Calculated properties

Calculations on the reaction Hf(NMe2)4 → HfC4H12N2* + C2H6N* + C2H6N* (Hf(NMe2)4 = tetrakis(dimethylamido)hafnium) at a full inhibitor layer of butanethiol (bound by BuSH → C4H9S* + H*; 0.7 per nm²) on dehydrated amorphous SiO2 with 1.4 free OH groups per nm² and strained, exposed Si atoms (1.45 nm² supercell, gas pressure 10 Pa) with transition-state theory on HSE06-D3(BJ)//r2SCAN+rVV10 (remark: not checked against measurements; an unconfirmed saddle; one patch of a glass that a learned potential made; the slab has a lower form; with estimated vibrations) yield a log10 of the rate constant of the reaction from the adsorbed state in s⁻¹ (250 °C) of 2.6.